First-principles data

We ran DFT-PBE on a 2D sheet of NbSSe (-1% in-plane biaxial strain) and found that its mean NN distance is 2.517 Å, its distance between the outermost atomic planes is 3.255 Å, its shortest Nb nearest-neighbour distance is 2.468 Å and its longest Nb–neighbour distance in the first coordination sphere is 2.614 Å.
We ran rev-vdW-DF2 on TaW3S8 in #44 (at the lattice parameters of TaW3Se8) and found that its mean NN distance is 2.455 Å and its average distance from the S site to its 3 nearest neighbors is 2.462 Å.